Computed values

isolated neutral Kr–La atom pair, state: lowest found, energy reference: free atoms; scalar-relativistic MP2 (remark: not checked against measurements); interaction energy (0.4 Å apart) 5430.9 eV; interaction energy (0.45 Å apart) 3861.7 eV; interaction energy (0.5 Å apart) 2850.4 eV; interaction energy (0.7 Å apart) 984.2 eV; interaction energy (0.8 Å apart) 597.9 eV; interaction energy (0.9 Å apart) 384.6 eV
isolated neutral Se–Ba atom pair, state: lowest found, energy reference: free atoms; scalar-relativistic MP2 (remark: not checked against measurements); interaction energy (1.3 Å apart) 74.18 eV; interaction energy (1.4 Å apart) 50.37 eV; interaction energy (1.5 Å apart) 33.80 eV; interaction energy (1.6 Å apart) 22.69 eV; interaction energy (1.8 Å apart) 8.974 eV; interaction energy (2 Å apart) 1.926 eV
isolated neutral Si–Pb atom pair, state: lowest found, energy reference: free atoms; scalar-relativistic LDA (remark: not checked against measurements; lacks spin-orbit coupling, which matters here); interaction energy (1 Å apart) 135.0 eV; interaction energy (1.1 Å apart) 85.89 eV; interaction energy (1.2 Å apart) 55.32 eV; interaction energy (1.3 Å apart) 35.66 eV; interaction energy (1.4 Å apart) 22.66 eV; interaction energy (1.5 Å apart) 13.92 eV
isolated neutral Ca–Tc atom pair, state: lowest found, energy reference: free atoms; scalar-relativistic PBE0 (remark: not checked against measurements); interaction energy (2 Å apart) -0.037 eV; interaction energy (2.2 Å apart) -0.673 eV
an isolated pair of neutral Y and Mo atoms, lowest electronic state found, relative to the separate atoms; scalar-relativistic PBE0 (remark: not checked against measurements); interaction energy (0.7 Å apart) 804.5 eV; interaction energy (0.8 Å apart) 498.8 eV; interaction energy (0.9 Å apart) 309.2 eV; interaction energy (1 Å apart) 192.0 eV; interaction energy (1.1 Å apart) 119.4 eV; interaction energy (1.2 Å apart) 74.55 eV
an isolated pair of neutral Be and Sc atoms, lowest electronic state found, relative to the separate atoms; scalar-relativistic ωB97M-V (remark: not checked against measurements); interaction energy (1.3 Å apart) 7.587 eV; interaction energy (1.4 Å apart) 5.727 eV; interaction energy (1.5 Å apart) 4.442 eV; interaction energy (1.6 Å apart) 3.402 eV; interaction energy (1.8 Å apart) 1.983 eV; interaction energy (2 Å apart) 0.881 eV
isolated neutral H–Ti atom pair, state: lowest found, energy reference: free atoms; scalar-relativistic MP2 (remark: not checked against measurements); interaction energy (1.2 Å apart) 0.907 eV; interaction energy (1.4 Å apart) -1.003 eV
isolated neutral Nb–Xe atom pair, state: lowest found, energy reference: free atoms; scalar-relativistic r²SCAN (remark: not checked against measurements); interaction energy (1.4 Å apart) 62.47 eV; interaction energy (1.5 Å apart) 43.11 eV; interaction energy (1.6 Å apart) 29.72 eV; interaction energy (1.8 Å apart) 13.98 eV; interaction energy (2 Å apart) 6.312 eV; interaction energy (2.2 Å apart) 2.631 eV
isolated neutral Ar–Au atom pair, state: lowest found, energy reference: free atoms; scalar-relativistic PBE0 (remark: not checked against measurements); interaction energy (1.3 Å apart) 42.01 eV; interaction energy (1.4 Å apart) 27.65 eV; interaction energy (1.5 Å apart) 18.16 eV; interaction energy (1.6 Å apart) 11.90 eV; interaction energy (1.8 Å apart) 5.132 eV; interaction energy (2 Å apart) 2.280 eV
isolated neutral Si–Ir atom pair, state: lowest found, energy reference: free atoms; scalar-relativistic LDA (remark: not checked against measurements; lacks spin-orbit coupling, which matters here); interaction energy (1.5 Å apart) 4.106 eV; interaction energy (1.6 Å apart) -0.555 eV; interaction energy (1.8 Å apart) -5.211 eV; interaction energy (2 Å apart) -6.701 eV
isolated neutral Fe–Lu atom pair, state: lowest found, energy reference: free atoms; scalar-relativistic CCSD(T) (remark: not checked against measurements); interaction energy (1.1 Å apart) 69.53 eV; interaction energy (1.2 Å apart) 40.83 eV; interaction energy (1.3 Å apart) 23.56 eV
isolated neutral S–W atom pair, state: lowest found, energy reference: free atoms; scalar-relativistic MP2 (remark: not checked against measurements; lacks spin-orbit coupling, which matters here); interaction energy (1.5 Å apart) 7.475 eV; interaction energy (1.6 Å apart) 2.016 eV
isolated neutral C–Mn atom pair, state: lowest found, energy reference: free atoms; scalar-relativistic Hartree-Fock (remark: not checked against measurements); interaction energy (0.35 Å apart) 888.8 eV; interaction energy (0.4 Å apart) 639.5 eV; interaction energy (0.45 Å apart) 470.7 eV; interaction energy (0.5 Å apart) 347.7 eV; interaction energy (0.6 Å apart) 189.3 eV; interaction energy (0.7 Å apart) 104.4 eV
isolated neutral Ca–As atom pair, state: lowest found, energy reference: free atoms; scalar-relativistic MP2 (remark: not checked against measurements); interaction energy (1.8 Å apart) 4.739 eV; interaction energy (2 Å apart) 1.807 eV; interaction energy (2.2 Å apart) 0.408 eV
an isolated pair of neutral Be and Ar atoms, lowest electronic state found, relative to the separate atoms; scalar-relativistic LDA (remark: not checked against measurements); interaction energy (3.5 Å apart) -0.040 eV
isolated neutral Al–Ag atom pair, state: lowest found, energy reference: free atoms; scalar-relativistic Hartree-Fock (remark: not checked against measurements); interaction energy (1.8 Å apart) 3.275 eV; interaction energy (2 Å apart) 1.239 eV; interaction energy (2.2 Å apart) 0.180 eV
isolated neutral V–Rb atom pair, state: lowest found, energy reference: free atoms; scalar-relativistic Hartree-Fock (remark: not checked against measurements); interaction energy (2 Å apart) 4.783 eV; interaction energy (2.2 Å apart) 3.024 eV; interaction energy (2.4 Å apart) 2.025 eV; interaction energy (2.6 Å apart) 1.416 eV; interaction energy (2.8 Å apart) 1.018 eV
an isolated pair of neutral Cl and La atoms, lowest electronic state found, relative to the separate atoms; scalar-relativistic CCSD(T) (remark: not checked against measurements); interaction energy (0.4 Å apart) 3048.7 eV; interaction energy (0.45 Å apart) 2217.5 eV; interaction energy (0.5 Å apart) 1657.7 eV; interaction energy (0.6 Å apart) 951.9 eV; interaction energy (0.7 Å apart) 574.9 eV; interaction energy (0.8 Å apart) 373.3 eV
an isolated pair of neutral In and Sb atoms, lowest electronic state found, relative to the separate atoms; scalar-relativistic ωB97M-V (remark: not checked against measurements); interaction energy (0.8 Å apart) 710.2 eV; interaction energy (0.9 Å apart) 454.6 eV; interaction energy (1 Å apart) 289.2 eV; interaction energy (1.1 Å apart) 183.4 eV; interaction energy (1.2 Å apart) 117.1 eV; interaction energy (1.3 Å apart) 75.42 eV
F–F pair (neutral atoms, isolated), state: lowest found, energy reference: free atoms; scalar-relativistic ωB97M-V (remark: not checked against measurements); interaction energy (0.7 Å apart) 56.51 eV; interaction energy (0.8 Å apart) 28.57 eV; interaction energy (0.9 Å apart) 13.62 eV; interaction energy (1 Å apart) 5.630 eV; interaction energy (1.1 Å apart) 1.441 eV; interaction energy (1.2 Å apart) -0.620 eV
an isolated pair of neutral F and Rb atoms, lowest electronic state found, relative to the separate atoms; scalar-relativistic r²SCAN (remark: not checked against measurements); interaction energy (1.6 Å apart) -0.230 eV; interaction energy (1.8 Å apart) -3.367 eV
isolated neutral Kr–Sr atom pair, state: lowest found, energy reference: free atoms; scalar-relativistic Hartree-Fock (remark: not checked against measurements); interaction energy (2.2 Å apart) 4.557 eV; interaction energy (2.4 Å apart) 2.557 eV; interaction energy (2.6 Å apart) 1.513 eV; interaction energy (2.8 Å apart) 0.962 eV; interaction energy (3 Å apart) 0.659 eV; interaction energy (3.25 Å apart) 0.444 eV
isolated neutral B–Na atom pair, state: lowest found, energy reference: free atoms; scalar-relativistic r²SCAN (remark: not checked against measurements); interaction energy (0.6 Å apart) 101.4 eV; interaction energy (0.7 Å apart) 59.86 eV; interaction energy (0.8 Å apart) 37.15 eV; interaction energy (0.9 Å apart) 24.27 eV; interaction energy (1 Å apart) 16.63 eV; interaction energy (1.1 Å apart) 11.81 eV
isolated neutral Ag–Sn atom pair, state: lowest found, energy reference: free atoms; scalar-relativistic Hartree-Fock (remark: not checked against measurements); interaction energy (0.35 Å apart) 8953.1 eV; interaction energy (0.4 Å apart) 6190.0 eV; interaction energy (0.45 Å apart) 4484.2 eV; interaction energy (0.5 Å apart) 3345.4 eV; interaction energy (0.6 Å apart) 1911.6 eV; interaction energy (0.7 Å apart) 1100.5 eV